DFT results

* tetragonal TaPd₆Zn in P4/mmm, no. 123, neutral interstitial C (Cᵢ), 32-site supercell, all Δμ = 0 relative to the elemental phases: HSE06 (remark: doubtful: it includes the strain energy of another functional's geometry) formation energy 1.68 eV